DFT results

Zn₂Cd₄TeS₅ in C2; Stillinger-Weber (force field); bulk modulus 66 GPa
TaHfS₃Se in P3m1, yttrium atom occupying a hafnium lattice site, 1 in 4; r²SCAN+rVV10; density of states within about 0.4 eV of the Fermi level 0.337 states/eV per atom
wurtzite ZnSe in P63mc, (10-10) surface, 3.5 Å film; PBE; mean distance to the nearest neighbour 2.402 Å; distance between the film's outermost nuclei 1.684 Å; shortest distance between two atoms 2.402 Å
Ti₃NbSi₃Ge in Pm, neutral hydrogen in an interstitial position, 32-atom cell; PBEsol; largest shift of a host atom 0.508 Å